Computed values

formula & space group & method & volume per atom [Å^3/atom] \\
\hline
VSe2F5 & P-1 & r²SCAN+U+rVV10 & 15.8 \\
orthorhombic ordered GeTe₀.₂₅Se₀.₇₅ & Pmn2₁ & r²SCAN+rVV10 & 24.2 \\